Calculated properties

When a Ga atom (neighbours O at 1.86, 1.92, 1.93 and 2.20 Å; H at 1.59 Å; nearest metal Zn at 2.94 Å; 1.59 Å from the defect) at interstitial H (charge -1; as H on metal; nearest metals Ga at 1.6 Å, Zn at 2.3 Å, Zn at 2.5 Å, In at 3.1 Å and Ga at 3.1 Å) in amorphous phase of InGaZnO4 (270 K/ps quench) is calculated with LAK ΔSCF on r²SCAN geometries (remark: not checked against measurements; a learned potential made the glass; usually not the lowest form at this charge; without the cell's charged background, about 0.2 eV higher per unit of positive charge), the Ga 2p binding energy relative to the average for gallium in the defect-free film is -0.31 eV.

We ran HSE06-D3(BJ)//r²SCAN+rVV10 on the reaction C2H5* + H* → C2H6(g) (recombinative desorption) at the two atoms of one dimer (In-C2H5 and P-H) on otherwise clean (2×4)-reconstructed (001) surface of InP with mixed dimers (surface cell area 2.77 nm²) (remark: r2SCAN+rVV10 missed its lab check on barriers; a higher saddle may lie on the way; the surface rearranged as it relaxed) and found that its energy barrier is 1.56 eV and its reverse activation energy from the adsorbed products is 1.86 eV.

We ran ωB97M-V//ωB97X-D3(BJ) on gaseous Ga(iPr)3 (name: triisopropylgallium) and found that its ΔE for cation relaxation from the neutral equilibrium structure is -0.84 eV.

We ran HSE06 hybrid DFT on an Au interstitial in monoclinic hafnium(IV) oxide [No. 14] (charge +2, spin 1/2, about Ci symmetry, nucleus: O with 1 Au at 2.09 Å and 3 Hf at 2.13 to 2.26 Å, 2.09 Å from the atom with the most spin, mean of 2 alike) (remark: this charge is never the stable one) and found that its PAW-sphere p spin population of the atom is 0.119 electrons.

We ran r²SCAN-D4//ωB97X-D3(BJ) on the gas-phase dissociative ionization e⁻ + InH2(NHtBu) → InH2 + NHtBu⁺ (rearranged) + 2 e⁻ (remark: not checked against measurements) and found that its 0 K thermochemical limit for the reaction is 7.83 eV.

When the reaction Ru(chd)(CO)3 → C9H7O3Ru* + H* (by C-H scission; Ru(chd)(CO)3 = tricarbonyl(1,3-cyclohexadiene)ruthenium) at a full inhibitor layer of butylphosphonic acid (bound by BuPO3H2 → PC4H10O3* + ½ H2; 5.7 per nm²) on bare Ru(0001) (1.57 nm² cell) is calculated with rev-vdW-DF2//r²SCAN+rVV10 (remark: not checked against measurements; a surface atom is drawn up, over an unknown barrier; from a constrained structure, not a true saddle; the reference layer relaxed to a lower form), the transition-state energy relative to the separated reactants is 6.30 eV, the activation barrier relative to the adsorbed state is 6.71 eV and the ΔETS, inhibited minus uninhibited surface, each at its best site is 8.70 eV.

When V_O defect in the interface region of Al2O3 on Al0.25Ga0.75N(0001) (3.6 Å into amorphous Al2O3 from interface 1 (Ga face, (0001), of Al0.25Ga0.75N), site bonded to 3 Al, EF at the Al0.25Ga0.75N VBM, relative to O2 molecules) is calculated with HISS (remark: one site in one model; includes a wider rearrangement of the stack; not converged with the cell's size; a lower structure may be missing; not checked against measurements), the ΔHf (q = +2) is -0.64 eV.

When gaseous WFCl4⁺ (singlet, cation of: tetrachlorofluorotungsten) is calculated with ωB97X-D3(BJ), the Hirshfeld atomic charge of W is 0.75 e, the Hirshfeld atomic charge of F is -0.12 e, the minimum Hirshfeld charge on a single Cl atom is 0.05 e and the most positive Hirshfeld charge on a single Cl atom is 0.11 e.

We ran DFT-LDA on Mg/W co-substituted Pca2₁ Hf0.5Zr0.5O2 (Mg on 3.12% of cation sites, W on 3.12% of cation sites) (zero pressure, one Hf15Zr15MgWO64 SQS) (remark: not checked against measurements) and found that its average high-frequency dielectric constant ε∞ is 5.38.

When F⁻-induced Si–C bond rupture in SiF3-CH(SiH3)2 (a molecular model of SiC or SiCO) in aqueous media (3 additional explicit H₂O, etchant at 1 mol L⁻¹, associative reaction path) is calculated with ωB97M-V/C-PCM//B3LYP-D4 (remark: this method missed its lab check), the ΔGRC relative to isolated reactants (T = 25 °C) is 39.6 kJ/mol, the Gibbs energy of the first transition state relative to the separated reactants (Si-F forms and Si-O forms, 25 °C) is 86.2 kJ/mol, the Gibbs free energy of the intermediate (adduct) relative to the separated reactants at 25 °C is -7.0 kJ/mol, the G(TS2) − ΣG(isolated reactants) for Si–C bond breaking with H transfer at 25 °C is 94.4 kJ/mol and the ΔG of the product complex vs. separated reactants (25 °C) is -102.5 kJ/mol.

We ran HISS + transition-state theory with a kT/h prefactor on a regular Si-N bond near the interface of nitrided SiO2 on Si(001) (1.5 Å into the amorphous SiO2 from interface 1, total charge 0, reaction: Si-N + H2O → Si-OH + H-N) (remark: one path at one site in one model; not checked against measurements) and found that its log₁₀ of the forward reaction rate (s⁻¹) including zero-point energy at 125 °C is -3.3, its log₁₀ of the forward reaction rate (s⁻¹) including zero-point energy at 400 °C is 3.5, its log10 k_−1 (k_−1 in s⁻¹, reverse step, ZPE-corrected) at 125 °C is -1.2 and its log10 k_−1 (k_−1 in s⁻¹, reverse step, ZPE-corrected) at 400 °C is 4.8.

When a (1 1 1) slab of nickel monosilicide (NiSi) [No. 62] (outer planes as cut: Ni/Si/Si/Ni at depths of 0.0/0.1/0.2/0.3 Å, axes: 5.2 × 3.4 × 5.6 Å) is calculated with RPBE//rev-vdW-DF2 (remark: not checked against measurements), the surface energy per unit area is 1.67 J/m².

We ran r²SCAN+rVV10 on substitutional defect Br_Se in an unsupported GaSe sheet one monolayer thick (remark: not checked against measurements) and found that its formation energy in the 0 charge state from solid Br and solid Se is 1.45 eV.

When the reaction Ga* + F* + Ga(NMe2)3(g) → Ga(NMe2)* + GaF(NMe2)2(g) at a top Ga atom (originally bonded to 5 F) on GaF3(01-12) at its fivefold site (surface unit cell of 2.01 nm²) is calculated with rev-vdW-DF2//r²SCAN+rVV10 (remark: not checked against measurements; a state may be metastable; a structure isn't fully relaxed; its electronic state is in doubt), the reaction energy of ligand uptake is 0.55 eV.

We ran HSE06 hybrid DFT on Hf replacing C in 4H-carborundum [No. 186] (Wyckoff 2b, 4 × Si at ⟨d⟩ = 1.88 Å, all Δμ = 0 relative to the elements) (remark: a hybrid suits this metal reservoir poorly; not checked against measurements) and found that its defect formation enthalpy with the Fermi energy at midgap is 8.74 eV, its most stable charge state with the Fermi level at midgap is 2 e, its E_f(q = +3, EF = E_VBM) is 5.42 eV, its E_f(q = +2, EF = E_VBM) is 5.60 eV, its E_f(q = +1, EF = E_VBM) is 7.51 eV and its E_f(q = 0, EF = E_VBM) is 9.81 eV.

When 1/6[11-2](111) slip in gallium(III) antimonide (GaSb) [No. 216] (slip between the closely spaced atomic planes (glide set)) is calculated with HSE06 on r²SCAN geometries (remark: not checked against measurements; the cell has little or no gap), the γ_usf with in-plane atomic positions held fixed and relaxation along the plane normal is 1137 mJ/m² and the generalized stacking fault energy (GSFE) at the end of the slip path, relaxed only normal to the fault plane is 47.4 mJ/m².

We ran HSE06 hybrid DFT on Cd replacing Al in w-aluminium nitride (μ_tot(q = 0) = 1 μB, μ_tot(q = -1) = 0 μB) (remark: from an extrapolated curve; such barriers missed their lab check, and real ones can be far lower) and found that its classical activation energy for hole capture at charge -1, from the CC diagram is 0.12 eV.

When the reaction Ru(tmm)(CO)3 → Ru(tmm)(CO)2* + CO* (Ru(tmm)(CO)3 = tricarbonyl(trimethylenemethane)ruthenium) at a full inhibitor layer of ethanethiol (bound by EtSH → C2H5S* + ½ H2; 6.1 per nm²) on pristine Cu(111) (1.48 nm² surface unit cell) is calculated with r²SCAN+rVV10 (remark: not checked against measurements; a surface atom is drawn up, over an unknown barrier), the reaction energy from the separated reactants to the adsorbed products is 1.41 eV.

When the gas-phase dissociative ionization e⁻ + Nb(O)Me3 → NbMe3 + O⁺ + 2 e⁻ is calculated with ωB97M-V//ωB97X-D3(BJ) (remark: not checked against measurements), the 0 K thermochemical limit for the reaction is 21.74 eV.

We ran r2SCAN meta-GGA on an O atom (bonded to 1 In and 2 Ga; 3.38 Å from the defect) at interstitial H (charge -1; as a hydroxyl; nearest metals In at 2.4 Å, In at 2.4 Å, In at 2.5 Å, In at 2.9 Å and Ga at 3.0 Å) in a-In–Ga–Zn–O with cation ratio In:Ga:Zn = 4:1:1 (remark: such values missed their lab check; a learned potential made the glass; metals trap two of the electrons, and in HSE06 such forms are almost never as stable as charge +1; includes a lasting rearrangement of the glass) and found that its ¹⁷O C_Q is 5.17 MHz and its quadrupolar asymmetry parameter ηQ is 0.41.

When gaseous Mo(CO)5(PMe3)⁺ (doublet, cation of: pentacarbonyl(trimethylphosphine)molybdenum) is calculated with ωB97X-D3(BJ), the zero-point energy is 4.264 eV.

We ran r²SCAN-D4//ωB97X-D3(BJ) on the MoCl4···SiCl2 reactant complex on the gas-phase insertion pathway to Mo(SiCl3)Cl3 (spin triplet) (remark: not checked against measurements) and found that its ΔH_298 with respect to the isolated reactants is -35.2 kJ/mol.

When the removal of one surface atom as ZrF4(g) on reconstructed fluorinated monoclinic ZrO2(-111) surface bearing F, after adsorption of 0.8 HF/nm² (surface unit cell of 1.33 nm²) is calculated with HSE06//r²SCAN+rVV10 (remark: not checked against measurements; a rebuilt layer, which a real surface needn't reach; an upper bound), the energy cost of removal at the easiest site found, with any ligands abstracted from the surface is 1.47 eV.

We ran r2SCAN meta-GGA on an In atom (neighbours O at 2.11, 2.15, 2.19, 2.23, 2.25 and 2.49 Å; nearest metal Ga at 3.20 Å; 4.5 Å from the defect) at an O vacancy holding one H (charge 0; as H on metal; the missing O was bonded to 1 In, 1 Ga and 1 Zn; nearest metals Ga at 1.8 Å, In at 2.1 Å, Zn at 2.5 Å, Ga at 2.9 Å and Zn at 3.1 Å) in a-In–Ga–Zn–O with cation ratio In:Ga:Zn = 1:2:1 (remark: not checked against measurements; a learned potential made the glass; it may ionize in a larger cell; this method's Ga and In couplings were 30 to 70% too small in two measured radicals; the isotropic part lacks core polarization; this form is never the stable one in HSE06) and found that its ¹¹⁵In isotropic hyperfine coupling constant is 244 MHz, its principal value of A(¹¹⁵In) with the smallest magnitude is 241 MHz, its ¹¹⁵In hyperfine coupling tensor principal component (intermediate in magnitude) is 241 MHz and its largest-magnitude eigenvalue of the In-115 hyperfine matrix is 252 MHz.